DFT results

Within DFT-HSE06, the MgCd2ZnTe4 (1 0 2) surface [I-4] (outermost layer Te, subsurface MgCd2ZnTe3, from the bulk band edges) is found to have an ionisation energy of 5.89 eV.